When the reaction [C4H12NSi]* + Ru(acac)2(CO)2 → [C4H12NSi]Ru(acac)2(CO)* + CO (Ru(acac)2(CO)2 = bis(acetylacetonato)dicarbonylruthenium) at a full inhibitor layer of bis(dimethylamino)dimethylsilane (bound by SiMe2(NMe2)2 + H* → SiC4H12N* + C2H7N; 2.1 per nm²) on amorphous SiO2 surface bearing 4.1 OH groups per nm² (supercell area 1.45 nm², p_gas = 10 Pa) is calculated with transition-state theory on optB88-vdW//r2SCAN+rVV10 (remark: not checked against measurements; one patch of a glass that a learned potential made; the slab has a lower form; with estimated vibrations), the log10 of the net rate per site in s⁻¹ at 150 °C, ignoring competing reactions is -18.9, the log10 of the net rate per site in s⁻¹ at 250 °C, ignoring competing reactions is -16.0 and the log10 of the net rate per site in s⁻¹ at 350 °C, ignoring competing reactions is -14.0.
We ran r²SCAN on an In atom (bonded to 6 O; 2.42 Å from the defect) at interstitial H (charge +1; as a hydroxyl; nearest metals Zn at 2.2 Å, Ga at 2.3 Å, In at 2.4 Å, In at 2.6 Å and Zn at 2.7 Å) in InGaZnO4 in the amorphous state (remark: such values missed their lab check, which had only other elements; a learned potential made the glass) and found that its indium-115 quadrupolar coupling C_Q is 154 MHz and its EFG tensor asymmetry is 0.76.